Computed values

antiparallel bilayer of MoSi2N4 with its upper layer shifted 5/6 of the cell's long diagonal from AbBcBbA AcCbCcA stacking, sites lettered from the bottom, anions in capitals, AbBcBbA BaAcAaB is at 1/3
functional: r2SCAN+rVV10
remark: not checked against measurements
energy relative to AbBcBbA BaAcAaB stacking: 59.70 meV per unit cell
interlayer gap Δz between the interfacial atomic planes: 3.274 Å